DFT results

With rVV10, we obtain for TiSn2S2Se4 (space group C2/m) a ΔEf of -0.58 eV/atom.

Calculations on Al3InSe4 (space group No. 221) (uniaxially strained by +1.6% along [110]) with PET-MAD-S 1.6 (machine-learned potential) yield an E_strained − E_unstrained of 0.988 meV atom⁻¹ and a σ (uniaxial, tension positive) of 1.016 GPa.